{"formula": "AuBiCl4", "sg": "C2/m, monoclinic", "xc": "PBE+D3(BJ)", "calculated min. direct gap [eV]": 1.081}